r²SCAN on HSE06 geometries run on wurtzite zinc monoxide (space group P6_3mc, no. 186), Zn-site Ag, charge +1, spin 1, about Cs symmetry, nucleus: Zn with 4 O at 1.95 to 2.02 Å, 3.42 Å from the atom with the most spin, mean of 3 alike (remark: the isotropic part lacks core polarization) finished: isotropic ⁶⁷Zn hyperfine coupling a = -5.18 MHz, axial ⁶⁷Zn hyperfine coupling b (A∥ = a + 2b) = -0.61 MHz